First-principles data

compound, space group, case, experiment, functional, theoretical density [g/cm³], cohesion energy [eV/atom]
Be2(BO3)(ClO2), "C2, No. 5", -, -, r²SCAN+rVV10, 2.46, 5.32
h-BaTiO3, -, spin-restricted, "BaTiO3 (hexagonal, P63/mmc): density 5.8 g/cm³", r²SCAN+rVV10, 5.92, 6.62